Calculated properties

Si, As interstitial, charge 0, spin 1/2, about Cs symmetry, nucleus: Si with 4 Si at 2.31 to 2.38 Å, 2.83 Å from the atom with the most spin, mean of 2 alike
functional: hybrid DFT (HSE06)
atomic spin population (Voronoi partitioning): 0.030 electrons
s-orbital spin population in the atom's PAW sphere: 0.003 electrons
N$_d$↑ − N$_d$↓ in the atom's PAW sphere: 0.006 electrons

beta-SiC, N interstitial, 3C polytype, charge 0, spin 1/2, about C2v symmetry, nucleus: C with 1 N at 1.38 Å and 2 Si at 1.79 Å, with the most spin
functional: r²SCAN on HSE06 geometries
atomic spin population (Voronoi partitioning): 0.677 electrons

HfO2 [Pca21], N on O's site next to a vacancy of O, charge 0, spin 1/2, on the O site with 3 Hf at a mean 2.10 Å and the O site with 4 Hf at a mean 2.18 Å, about C1 symmetry, nucleus: Hf with 5 O at 2.03 to 2.24 Å and 1 N at 2.07 Å, 3.94 Å from the atom with the most spin
functional: PBEsol on HSE06 geometries
remark: the electron may be partly the host's own
atomic spin population (Voronoi partitioning): 0.133 electrons